Rb2KAgCl4 (space group Cmcm)
functional: r²SCAN+rVV10
electric field gradient (EFG) Vzz at rubidium nuclei: 2.57 ×10²¹ V/m²
(Vxx − Vyy)/Vzz at the Rb site: 0.71
absolute value of the nuclear quadrupole coupling constant of rubidium: 8.28 MHz
highest Rb NQR frequency: 4.47 MHz
electric field gradient (EFG) Vzz at potassium nuclei: -0.95 ×10²¹ V/m²
(Vxx − Vyy)/Vzz at the K site: 0.26

CaMgCrO4F (space group C2/c)
functional: DFT-HSE06
theoretical bandgap: 2.52 eV

Ba2MnHfTe5 (space group Cmc21)
functional: r²SCAN+rVV10
c-axis hole effective mass: 0.81 m0
hole effective mass along the b axis: 1.2 m0
hole effective mass along a: 1.9 m0

Cs2HgWCl6 (space group R-3m)
functional: r²SCAN+U+rVV10
magnetic moment per atom: 0.00 μB per atom

C8H24Ge2InP (space group P-1)
functional: r²SCAN+rVV10 shifted to the HSE06 gap
refractive index in the long-wavelength limit: 1.75
high-frequency dielectric constant ε∞: 3.07
refractive index at 589 nm: 1.79
birefringence Δn at long wavelengths: 0.019
optical birefringence at 589 nm: 0.021
Abbe value: 29

Y2Rh3IrGe4 (space group P-4m2)
functional: DFT-r2SCAN
imaginary part of the interband dielectric function at 3 eV: 10
imaginary part of the interband dielectric function at 5 eV: 8.7

CaMg2Pt (space group Pnma)
functional: DFT-r2SCAN
absolute value of the nuclear quadrupole coupling constant of magnesium: 11.1 MHz
highest Mg NQR frequency: 3.08 MHz

ordered Hf1.5Ti0.5SnC (space group P3m1)
functional: DFT-r2SCAN
average Bader volume of Hf: 13.7 Å³
average Bader volume of Ti: 10.2 Å³
average Bader volume of Sn: 27.1 Å³
average Bader volume of C: 14.2 Å³